{"compound": "triclinic Pb₃SnSSe₃", "space_group": "P1, no. 1", "system": "neutral Pb monovacancy (site 3 of 3), 32-atom supercell, elemental reference states", "method": "MACE-MPA-0 (machine-learned potential)", "formation energy E_f [eV]": 1.08}
{"compound": "orthorhombic SrInGaO₄", "space_group": "Imma, no. 74", "method": "r²SCAN", "transverse elastic wave velocity in the polycrystal [km s⁻¹]": 2.313, "θD from the mean sound velocity [K]": 325.0}
{"compound": "FrK2NbO4", "space_group": "I-42m", "method": "PBEsol", "bulk modulus K [GPa]": 32}
{"compound": "hexagonal SrO", "space_group": "P6₃/mmc, no. 194", "system": "(101̄1) surface, 14.9 Å thick layer", "method": "PET-OMAD-S (machine-learned potential)", "surface energy [J/m2]": 1.02}
{"compound": "Mn2Cr3FeO8", "space_group": "R-3m", "system": "neutral Mn vacancy, 28-atom cell, from the pure elements", "method": "PBEsol", "remark": "doubtful: the run may have ended in a false, metastable or unconverged electronic or spin state", "formation energy E_f [eV]": 1.91}
{"compound": "ZnSe", "space_group": "Pmmn", "system": "(010) surface, 12.3 Å film", "method": "mBEEF", "theoretical minimum direct band gap [eV]": 2.192, "experiment": "bulk ZnSe (F-43m): band gap 2.7 eV (bulk)"}
{"compound": "CaZnPb", "space_group": "P63mc", "system": "(10-10) surface, 12.2 Å film", "method": "HSE06", "remark": "doubtful", "work function [eV]": 3.97}
{"compound": "Pb₃CdSSe₃", "system": "free-standing 2D crystal", "method": "HSE06", "lattice constant a [Å]": 4.203, "cell parameter along the b axis [Å]": 8.437, "thickness d from the bottommost to the topmost atom [Å]": 3.238}
{"compound": "tetragonal Mg₆VZnO₈", "space_group": "P4/mmm, no. 123", "system": "neutral Mg monovacancy (site 3 of 3), simulation box of 32 atoms", "method": "HSEsol", "theoretical widest band gap in the vicinity of the Fermi level [eV]": 2.605, "theoretical ε(lowest unoccupied) − ε(highest occupied) [eV]": 2.605, "net spin magnetic moment per cell [Bohr magnetons]": 4, "highest spin magnetic moment among all atomic sites [Bohr magnetons]": 1.612}
{"compound": "monoclinic Ba₂CaB₂S₆", "space_group": "C2/m, no. 12", "method": "HSE06", "heat of formation [eV/atom]": -1.52}
{"compound": "HfPdCu", "space_group": "I4mm", "system": "(110) surface, 9.5 Å film", "method": "HSEsol", "remark": "doubtful: it includes the strain energy of another functional's geometry", "surface energy [J/m2]": 1.83}
{"compound": "Y₈Ag₂Ga", "system": "thin film exposing the (100) face, ca. 8 Å thick, in the ordered crystal's own setting, outermost Ag sites occupied by Cu", "method": "PBEsol", "electronic density of states near the Fermi level (within about 0.2 eV) [states/eV per atom]": 1.121}
{"compound": "Ti2As", "space_group": "P31m", "system": "Zr substituting for Ti (12-fold site), 1 in 18", "method": "PBEsol", "energy of substitution [eV]": 0.59}
{"compound": "tetragonal TaNi", "space_group": "P4/nmm, no. 129", "system": "(001) surface, 17.3 Å thick layer", "method": "r²SCAN", "surface energy [J/m2]": 3.49}
{"compound": "tetragonal Ta₂MoGa", "space_group": "P4/mmm, no. 123", "method": "PBEsol", "electronic density of states near the Fermi level (within about 0.4 eV) [states/eV per atom]": 0.589}
{"compound": "orthorhombic Ti₂NbSi₆", "space_group": "C222, no. 21", "system": "neutral H interstitial, 36-atom supercell, elemental reference states", "method": "r²SCAN+SOC", "remark": "doubtful: it includes the strain energy of another functional's geometry", "formation energy E_f [eV]": 0.22}
{"compound": "orthorhombic Ag₃AuIn₈", "space_group": "Ibam, no. 72", "method": "r²SCAN+rVV10", "remark": "doubtful: it includes the strain energy of another functional's geometry", "heat of formation [eV/atom]": -0.08}
{"compound": "orthorhombic IrPTe", "space_group": "Pmn2₁, no. 31", "system": "(010) surface, 14.7 Å thick layer", "method": "SOGGA", "work function [eV]": 4.73}
{"compound": "CdZn4SSe4", "space_group": "I-4m2", "method": "r²SCAN", "lattice constant a [Å]": 4.019, "unit cell dimension c [Å]": 28.69}
{"compound": "chalcopyrite CdSnAs₂", "system": "substitutional Sb on the Sn site, 1-in-8 replacement", "method": "BLYP", "remark": "doubtful: it includes the strain energy of another functional's geometry", "energy of substitution [eV]": 0.65}
{"compound": "orthorhombic Fe₅Si", "space_group": "Cmmm, no. 65", "system": "substitutional Sn on the Si site, 1-in-6 replacement", "method": "MS-B86bl", "electronic density of states near the Fermi level (within about 0.4 eV) [states/eV per atom]": 0.775, "spin polarisation near the Fermi level [%]": -0.19, "net spin magnetic moment per cell [Bohr magnetons]": 60.84, "highest spin magnetic moment among all atomic sites [Bohr magnetons]": 2.335}
{"compound": "monoclinic ZrNbSn₂Te₇Se", "space_group": "Pm, no. 6", "method": "MACE-MPA-0 (machine-learned potential)", "remark": "doubtful: it includes the strain energy of another functional's geometry", "heat of formation [eV/atom]": -0.42}
{"compound": "1T-TiTe₂", "space_group": "P3̄m1, no. 164", "system": "substitutional Sn on the Te site, 1-in-18 replacement", "method": "HSEsol", "electronic density of states near the Fermi level (within about 0.4 eV) [states/eV per atom]": 0.365}
{"compound": "tetragonal Nb₂Au₃", "space_group": "I4/mmm, no. 139", "system": "(110) surface, 8.1 Å thick layer", "method": "SevenNet-0 (machine-learned potential)", "surface energy [J/m2]": 1.20}
{"compound": "monoclinic Cu₂HgSiSSe₃", "space_group": "Cm, no. 8", "system": "(010) surface, 8.0 Å thick layer", "method": "LDA", "electron affinity χ [eV]": 4.44}
{"compound": "monoclinic SnGeBi₄Se₈", "space_group": "Cm, no. 8", "system": "free-standing 2D crystal, 2-layer", "method": "LDA", "remark": "doubtful: the k-mesh, or the interpolation on it, may be too coarse", "work function [eV]": 5.82}
{"compound": "tetragonal YPtAu₂", "space_group": "I4/mmm, no. 139", "system": "(100) surface, 8.1 Å thick layer", "method": "SOGGA", "electronic density of states near the Fermi level (within about 0.2 eV) [states/eV per atom]": 0.527}
{"compound": "tetragonal Cs₂IrCl₄Br₂", "space_group": "I4/mmm, no. 139", "system": "(101) surface, 11.9 Å thick layer", "method": "LDA", "electronic density of states near the Fermi level (within about 0.2 eV) [states/eV per atom]": 0.894, "spin polarisation near the Fermi level [%]": -67.75, "highest spin magnetic moment among all atomic sites [Bohr magnetons]": 0.636}
{"compound": "hexagonal NiO₂", "space_group": "P6₃mc, no. 186", "system": "free-standing 2D crystal, 4-layer", "method": "r²SCAN+rVV10", "orientationally averaged effective hole mass (harmonic average) [m_e]": 2.784}
{"compound": "monoclinic Ca₂Ru₃O₈", "space_group": "C2/m, no. 12", "system": "(110) surface, 14.9 Å thick layer", "method": "PBEsol", "magnetic moment per atom [μB per atom]": 0.05}
{"compound": "monoclinic InRhF₆", "space_group": "C2/m, no. 12", "system": "free-standing 2D crystal, thickness 1 layer", "method": "r²SCAN+D3(BJ)", "theoretical band gap [eV]": 2.17}
{"compound": "orthorhombic Ni₄Pd", "space_group": "Immm, no. 71", "method": "HSE06", "remark": "doubtful: the cell isn't fully relaxed", "cell volume per atom [Å³ per atom]": 12.5}